Measurements on Ga2O3 (C2/m) find a thermal conductivity of 21 W/(m K) (β). According to HSE06, β-Ga2O3 [C2/m] has a lattice thermal conductivity along a at 300 K by the Boltzmann equation in HSE06 of 12.57 W/(m K), a lattice thermal conductivity along b at 300 K by the Boltzmann equation in HSE06 of 20.71 W/(m K), a lattice thermal conductivity along c at 300 K by the Boltzmann equation in HSE06 of 15.55 W/(m K), a free path beyond which half of the heat is carried at 300 K by the Boltzmann equation in HSE06 of 67.5 nm, a mean lattice thermal conductivity with one isotope of each element at 300 K by the Boltzmann equation in HSE06 of 16.49 W/(m K) and a share of the heat-carrying phonons' scattering that is by four-phonon collisions at 300 K by the Boltzmann equation in HSE06 of 5.7 %.
According to HSE06, CaLaCoNbO6 [Pc] (remark: without scattering by spins) has a lattice thermal conductivity along a at 300 K by the Boltzmann equation in HSE06 of 2.92 W/(m K), a lattice thermal conductivity along b at 300 K by the Boltzmann equation in HSE06 of 2.44 W/(m K), a lattice thermal conductivity along c at 300 K by the Boltzmann equation in HSE06 of 2.86 W/(m K), a mean lattice thermal conductivity with one isotope of each element at 300 K by the Boltzmann equation in HSE06 of 2.75 W/(m K) and a lattice thermal conductivity in its best direction at 300 K by the Boltzmann equation in HSE06 of 2.93 W/(m K).